ScCrS3 [R-3]; r²SCAN and HSE06; highest polar longitudinal frequency 405 cm-1
Cs2AgF4 [Cmce, no. 64]; r²SCAN and HSE06; highest polar longitudinal frequency 440 cm-1
TbCu3Fe4O12 [Im-3, no. 204]; r²SCAN+U and PBEsol+U; highest polar longitudinal frequency 610 cm-1
K2TiSi3O9 [R3]; r²SCAN; highest polar longitudinal frequency 1119 cm-1
BaMg2Bi2 [P-3m1, no. 164]; r²SCAN and r²SCAN+rVV10; highest polar longitudinal frequency 246 cm-1
α-Cu2As2O7; r²SCAN and HSE06; highest polar longitudinal frequency 981 cm-1
NaMnVO4 [Pnma]; r²SCAN+U and HSE06; highest polar longitudinal frequency 929 cm-1
BaBi3Fe3TiO12 [R3, no. 146]; r²SCAN+U and HSE06; highest polar longitudinal frequency 772 cm-1
MgGeTeO6 [P-31c, no. 163]; r²SCAN; highest polar longitudinal frequency 766 cm-1
K3Y(BO3)2 [Pnnm, no. 58]; r²SCAN; highest polar longitudinal frequency 1338 cm-1
Ho2ZnS4 [Pnma, no. 62]; r²SCAN; highest polar longitudinal frequency 368 cm-1
hexagonal antiperovskite Ba3SbN [P63/mmc]; r²SCAN and r²SCAN+rVV10; highest polar longitudinal frequency 394 cm-1
Pb5ZrTi4O15 [Cmm2, no. 35]; r²SCAN; highest polar longitudinal frequency 835 cm-1
Ag3GeF7 [Cm, no. 8]; r²SCAN; highest polar longitudinal frequency 634 cm-1
CsTa(PO4)2 [C2/m, no. 12]; r²SCAN; highest polar longitudinal frequency 1290 cm-1
GeSiAsP [P3m1]; r²SCAN and r²SCAN+rVV10; highest polar longitudinal frequency 473 cm-1